DFT-r2SCAN run on Ba2Au2In (C2/c) finished: nearest-neighbour spacing d(Au–Au) = 2.89 Å, minimum Au–In interatomic distance = 2.91 Å, minimum Ba–Au interatomic distance = 3.37 Å
r²SCAN shifted to the HSE06 gap run on LiBiC2O6 (R-3, No. 148) finished: long-wavelength refractive index = 1.91, electronic dielectric constant = 3.67, refractive index at a wavelength of 589 nm = 1.96, long-wavelength refractive-index anisotropy = 0.235, birefringence at a wavelength of 589 nm = 0.254, νd = 30
DFT-r2SCAN run on Ni3CoLa2 (R-3m, No. 166) finished: maximum integrated spin magnetization within an atomic sphere = 1.27 μB
DFT-r2SCAN run on Co5TiSc2Si2 (P4/mbm, No. 127) finished: EFG Vzz (Sc) = -2.00 ×10²¹ V/m², ηQ(Sc) = 0.66, absolute value of the nuclear quadrupole coupling constant of scandium = 10.6 MHz, highest nuclear quadrupole resonance frequency of scandium = 2.17 MHz, EFG Vzz (Ti) = -2.01 ×10²¹ V/m², ηQ(Ti) = 0.00
DFT-r2SCAN run on Ga3Pb3Ge2SbO14 (P321, No. 150) finished: absolute value of the nuclear quadrupole coupling constant of antimony = 49.1 MHz, highest nuclear quadrupole resonance frequency of antimony = 14.7 MHz
DFT-r2SCAN run on Ga2AgMg4 (Cmmm, No. 65) finished: minimum Mg–Ag interatomic distance = 2.84 Å, minimum Mg–Ga interatomic distance = 2.84 Å
DFT-r2SCAN run on BaLiSF (P4/nmm, No. 129) finished: hole eff. mass (ab plane) = 1.1 m_e
r²SCAN+rVV10 run on In2CuSe4 (C2/m, No. 12) finished: interband part of Im ε(ω) at a photon energy of 3 eV = 8.9, interband part of Im ε(ω) at a photon energy of 5 eV = 8.4
DFT-r2SCAN run on InV4C2S (P-6m2, No. 187) finished: ρλ figure of merit along the worst transport axis = 24.6 ×10⁻¹⁶ Ω m², current spin polarization = -1 %
DFT-HSE06 run on PuSmK2Te4 (P2/m, No. 10) (remark: 4f levels left out) finished: computed minimum direct energy gap = 1.88 eV
DFT-r2SCAN run on Ir5Hf2Ge (Pbam, No. 55) finished: volume = 15.4 Å³ per atom
r²SCAN+U+rVV10 run on VCl2F (C2/m, No. 12) finished: volume = 19.4 Å³ per atom